formula  system  theory  remark  eQV_zz/h at the ⁷⁵As nucleus [MHz]  spin density integrated over the atom's Voronoi cell [electrons]
ZB AsGa  F incorporated on the As sublattice (F_As), charge +1, spin 1/2, about Cs symmetry, nucleus: As with 4 Ga at 2.44 to 2.46 Å, 2.45 Å from the atom with the most spin, mean of 2 alike  PBEsol on HSE06 geometries  this charge is never the stable one  22.0  0.051